First-principles data

Formula; Symmetry; System; Theory; Remark; Result
(110) Hf4MoPd surface; P4/mmm, tetragonal; 9.4 Å film; DFT (r2SCAN); -; vacuum work function 4.3 eV
Ag9Ga2Sn; P4/mmm, tetragonal; neutral Ga-site vacancy, 24-atom cell; DFT-PBEsol; doubtful; DOS near EF (about ±0.4 eV) 0.326 states/eV per atom
CaLaPd4Ge2; P-6m2; (11-20) surface, 10.9 Å film; hybrid DFT (HSE06); -; vacuum work function 3.7 eV
AgLa2Pt3Si4; P-4m2, tetragonal; -; MS1; -; DOS near EF (about ±0.4 eV) 0.411 states/eV per atom
(101) Co3Si surface; I4/mcm, tetragonal; 8.0 Å film; hybrid DFT (HSE06); -; magnetic moment 1.3 μB/atom
GaSe; P-6m2; Mg substituting for Se (site 2 of 2), 1 in 16; r²SCAN+rVV10; doubtful; substitution energy 2.9 eV
(11-20) B4Ni surface; R-3m, rhombohedral; 8.7 Å film; HSE12s; -; DOS near EF (about ±0.2 eV) 0.143 states/eV per atom
(110) CuInMgTi surface; P4mm, tetragonal; 4.3 Å film; DFT-PBEsol; -; γ_surf 1.2 J m-2
Ge2Pd2Th; -; slab cut parallel to the (100) plane, about 8 Å thick, with Si for the outermost Ge; DFT (r2SCAN); -; vacuum work function 4.2 eV
In2TeSe; R-3m; (11-20) surface, 4.2 Å film; DFT (LDA); doubtful: it includes the strain energy of another functional's geometry; γ_surf 0.4 J m-2
AlAsIn6P6; P1, triclinic; Se replacing P (site 4 of 6), 1 in 12; DFT-PBEsol; -; "theoretical largest eigenvalue gap in the neighborhood of the Fermi level 0.533 eV; theoretical energy gap between occupied and unoccupied states 0.000 eV"
As2CuHf6; P-62m, hexagonal; -; PET-OMat-S (machine-learned potential); -; formation energy -0.6 eV atom⁻¹